DFT results

Compound	Symmetry	System	Method	Result
ordered HfSi0.5Ge0.5	Pmn21, no. 31	-	HSE06	density of states within about 0.4 eV of the Fermi level 0.203 states/eV per atom; highest zone-centre vibration of the computed cell 359.1 cm⁻¹
K4H4TeS3	P1, no. 1	-	r²SCAN	transverse speed of sound in a polycrystal 1.683 km/s; elastic Debye temperature 195.9 K
CaAgSi3	I4mm	-	r²SCAN+SOC	volume 18.7 Å³ per atom
Rh2CdGa3	Fmmm, no. 69	-	PET-MAD-S 1.6 (machine-learned potential)	shear modulus (Hill average) 52.22 GPa; Young's modulus (Hill average) 135.7 GPa; Poisson's ratio (Hill average) 0.299; longitudinal speed of sound in a polycrystal 4.707 km/s; transverse speed of sound in a polycrystal 2.520 km/s; elastic Debye temperature 321.2 K
GeIn2Te4	R-3m, no. 166	-	r²SCAN+rVV10	volume 30.1 Å³ per atom
Zr3TiN	Pm-3m, no. 221	-	HSE06	calculated band gap 0.00 eV
Zr3Co4Zn	R-3m	-	PBEsol	formation energy -0.30 eV per atom
YNiGe	P63/mmc, no. 194	on the lattice of YNiSi	PBEsol	density of states within about 0.2 eV of the Fermi level 0.903 states/eV per atom; largest spin moment on one atom 0.000 μB